Computed values

α-cristobalite SiO2(101) with 4.9 single silanols per nm², band of the O-H stretch of weakly hydrogen-bonded OH bonded to Si (one mode per cell) at the reacting site before the step O-H* + RuCp2 → O-Ru(C5H5)* + CpH, 1.6 nm² cell by r²SCAN+rVV10 (remark: not checked against measurements) -> infrared band strength per cell for out-of-plane polarisation 18 km/mol
Si(100)-(2×1) with coadsorbed NH₂ and H (one pair per dimer, all NH₂ along one edge of the dimer row), band of the symmetric N-H stretch of NH2 bonded to Si (the higher in wavenumber of 2 such; one mode per cell) at the reacting site after the step N-H* + MoO2Cl2 → N-MoO2Cl* + HCl, 1.2 nm² per periodic cell by GGA-PBEsol (remark: not checked against measurements; the product may have lower forms; rough, from few k-points) -> IR band intensity per simulation cell (sum over both field directions parallel to the surface) 14 km/mol